Calculated properties

tetragonal Ce₃Cr₂N₆ (I4/mmm) / r²SCAN / shear modulus 102 GPa / Young's modulus 258 GPa
orthorhombic B₃HfTa (Cmcm) / r²SCAN+rVV10 / shear modulus 211 GPa / Young's modulus 499 GPa
rhombohedral B₂InO₆Y (R3̄) / r²SCAN / shear modulus 67 GPa / Young's modulus 176 GPa
cubic N₄SrZr₃ (Pm3̄m) / r²SCAN+rVV10 / shear modulus 151 GPa / Young's modulus 367 GPa
GdSeF (P4/nmm) / r²SCAN / shear modulus 51 GPa / Young's modulus 130 GPa
tetragonal AgAu₅Ga (P4/mmm) / r²SCAN / shear modulus 19 GPa / Young's modulus 54 GPa
monoclinic MoO₂Pb (C2/m) / r²SCAN / shear modulus 27 GPa / Young's modulus 75 GPa
orthorhombic Ca₃Ir (Pnma) / r²SCAN / shear modulus 20 GPa / Young's modulus 51 GPa
hexagonal PSe₂Zr₂ (P6₃mc) / r²SCAN+D4 / shear modulus 24 GPa / Young's modulus 61 GPa
monoclinic ClO₃SmTi (C2/m) / r²SCAN+rVV10 / shear modulus 43 GPa / Young's modulus 113 GPa
orthorhombic AuHgK (Pnma) / r²SCAN / shear modulus 12 GPa / Young's modulus 33 GPa
monoclinic Sc₂Zr (C2/m) / r²SCAN+rVV10 / shear modulus 42 GPa / Young's modulus 105 GPa
monoclinic Pt₆Si₅ (P2₁/m) / r²SCAN / shear modulus 78 GPa / Young's modulus 206 GPa
Sc2GeTe4 (C2/m) / r²SCAN / shear modulus 24 GPa / Young's modulus 60 GPa
rhombohedral InRh₃Se₂Sn (R3̄m) / r²SCAN+rVV10 / shear modulus 58 GPa / Young's modulus 149 GPa
triclinic Li₃Ni₅O₁₀ (P1) / r²SCAN+U+rVV10 / shear modulus 67 GPa / Young's modulus 167 GPa